Simulation summary

HfZrTiTe6 (No. 156)
functional: BEEF-vdW
mean atomic volume: 30.8 Å3/atom

Li2CdSn (No. 216)
functional: HISS
remark: without LO-TO splitting
highest Γ-point phonon frequency: 287 cm-1